{"compound": "SmMnCoSiC", "space_group": "Cmc2_1, #36", "method": "DFT (r2SCAN)", "remark": "4f levels left out", "calculated band gap [eV]": 0.0}
{"compound": "Ca2PtH4", "space_group": "I4/mmm", "method": "hybrid DFT (HSE06)", "calculated band gap [eV]": 0.3}
{"compound": "NaErO2 (sodium erbium oxide)", "space_group": "R-3m, #166", "method": "hybrid DFT (HSE06)", "remark": "4f levels left out", "calculated band gap [eV]": 6.0}
{"compound": "CaTe2O5", "space_group": "P21/c", "method": "hybrid DFT (HSE06)", "calculated band gap [eV]": 4.7}
{"compound": "full-Heusler Co2ZrGa", "space_group": "Fm-3m", "method": "DFT (r2SCAN)", "calculated band gap [eV]": 0.0}
{"compound": "RbSiI3", "space_group": "R3m, #160", "method": "hybrid DFT (HSE06)", "calculated band gap [eV]": 0.5}
{"compound": "Hf-Ti-Ni compound HfTi2Ni9", "space_group": "Cmcm, #63", "method": "DFT (r2SCAN)", "calculated band gap [eV]": 0.0}
{"compound": "Y2V2O3S2", "space_group": "I4/mmm, #139", "method": "r²SCANh", "calculated band gap [eV]": 1.5}
{"compound": "NaFe4S4 (sodium iron sulfide)", "space_group": "P2/m, #10", "method": "hybrid DFT (HSE06)", "calculated band gap [eV]": 0.8}
{"compound": "HfGeS3", "space_group": "Pnma, #62", "method": "hybrid DFT (HSE06)", "calculated band gap [eV]": 1.7}
{"compound": "Na3BiZn2O6 (sodium bismuth zinc oxide)", "space_group": "C2/m, #12", "method": "DD-r²SCANH with spin-orbit coupling", "calculated band gap [eV]": 4.0}
{"compound": "Eu4N2HCl", "space_group": "R-3m", "method": "DFT (r2SCAN)", "calculated band gap [eV]": 0.0}
{"compound": "NaPdPS4", "space_group": "I4/mcm, #140", "method": "r²SCAN+rVV10", "calculated band gap [eV]": 1.3}
{"compound": "Li3Mn4Ni4Ge4 (lithium manganese nickel germanide)", "space_group": "I-42m, #121", "method": "DFT (r2SCAN)", "calculated band gap [eV]": 0.0}
{"compound": "BiZnO2Cl", "space_group": "P4mm", "method": "hybrid DFT (HSE06)", "calculated band gap [eV]": 3.3}
{"compound": "TlFeBr3 (thallium iron bromide)", "space_group": "Amm2, #38", "method": "DFT (PBE)", "calculated band gap [eV]": 0.1}